DFT results

Crystal & Space group & Method & Result \\
\hline
monoclinic Cd2Si2AsP3 & #5 & r²SCAN & shear modulus 40 GPa; Young's modulus 104 GPa \\
alpha-LiAlO2 & R-3m & DD-r²SCANH & computed E_gap 10.7 eV \\
monoclinic Mo3K2O10 & #15 & HSE & computed Eg (direct) 4.85 eV \\
Zr3Hg2C2 & R-3m & r²SCAN & cell volume per atom 17 A^3/atom \\